Calculated properties

| crystal | space group | system | functional | calculated band gap [eV] |
|---|---|---|---|---|
| Cu2Ti3TeP6O24 | R3 | -3% biaxial strain in the (0001) plane | DFT (r2SCAN) | 0.73 |
| Sn$_{2}$PtS$_{4}$Se$_{2}$ | No. 156 | at 3 gigapascals | DFT (r2SCAN) | 0.16 |
| VAsCl | - | 2D sheet | DFT-LDA | 0.00 |
| AlGa$_{3}$SbP$_{3}$ | No. 160 | - | HSEsol | 1.09 |